SevenNet-l3i5 (machine-learned potential) predicts that L12 Pt₃In (Pm-3m) ((111)-plane biaxial strain: +0.8%) has an energy relative to the unstrained structure of 1.606 meV per atom and a mean in-plane stress σ_∥ (positive = tensile) of 1.880 GPa. PBEsol predicts that K2Hf2O5 (Pnna) (-2.25% biaxial strain in the (001) plane, other dimensions held) (remark: doubtful) has an energy relative to the unstrained structure of 14.35 meV per atom. r2SCAN predicts that Sr2ZrTiO6 (I4/m) (+1% uniaxial strain along [001], other dimensions held) has an energy relative to the unstrained structure of 1.361 meV per atom and a uniaxial stress (tension positive) of 3.329 GPa. CHGNet 0.3.0 (machine-learned potential) gives trigonal Ga₂Al₂N₃As (P3m1) (+1% uniaxial strain parallel to [11-20]) (remark: doubtful: it relaxed to a cell whose proportions differ from the given one's by over 8%) an energy relative to the unstrained structure of 0.405 meV per atom and a uniaxial stress (tension positive) of 1.032 GPa. PET-MAD-S 1.6 (machine-learned potential) gives orthorhombic Ni₂GaSb (Pmn2₁) ((001)-plane biaxial strain: +1.2%) an energy relative to the unstrained structure of 1.430 meV per atom and a mean in-plane stress σ_∥ (positive = tensile) of 1.228 GPa. SevenNet-l3i5 (machine-learned potential) gives orthorhombic PdNiGe₂ (Pmc2₁) (-0.75% uniaxial strain parallel to [010]) an energy relative to the unstrained structure of 0.160 meV per atom and a uniaxial stress (tension positive) of -0.436 GPa. PBEsol predicts that hexagonal CaAuAs (P6₃/mmc) ((10-10)-plane biaxial strain: +2%) has an energy relative to the unstrained structure of 5.649 meV per atom and a mean in-plane stress σ_∥ (positive = tensile) of 2.066 GPa. PET-OMat-S (machine-learned potential) predicts that rhombohedral KTiSe₂ (R3m) (under biaxial strain of -4.5% in the (0001) plane, other dimensions fixed) has an energy relative to the unstrained structure of 32.89 meV per atom and a mean in-plane stress σ_∥ (positive = tensile) of -5.015 GPa. SevenNet-0 (machine-learned potential) predicts that orthorhombic ZrVN₂ (Pmmm) (sheared by +2.25% between the [001] and [010] axes) has an energy relative to the unstrained structure of 0.754 meV per atom and a shear stress τ of 0.997 GPa. SCAN predicts that KBiHf2O6 (Pmm2) (+1.5% uniaxial strain along [010]) has an energy relative to the unstrained structure of 1.958 meV per atom and a uniaxial stress (tension positive) of 3.172 GPa. PET-OMat-S+D3(BJ) (machine-learned potential) gives 1T-SnSe2 (P-3m1) (+1% biaxial strain in the (0001) plane) an energy relative to the unstrained structure of 0.852 meV per atom and a mean in-plane stress σ_∥ (positive = tensile) of 0.432 GPa. MEAM (force field) predicts that orthorhombic Fe₃Co (Cmmm) (-3% uniaxial strain parallel to [010]) has an energy relative to the unstrained structure of 6.724 meV per atom and a uniaxial stress (tension positive) of -5.846 GPa.